Calculated properties

With crystal optics for second-harmonic generation (r2SCAN+rVV10's bands, shifted to HSE06's gap), we obtain for MgGa₂Te₂Se₂ in P1 (wavelength: 2090) a birefringence at a wavelength of 2090 nm of 0.117 and a min. phase-matched λ2ω of 701 nm.